- HfFeSi3 (Pba2): DFT (r2SCAN) total magnetic moment per atom 0.0 Bohr magnetons per atom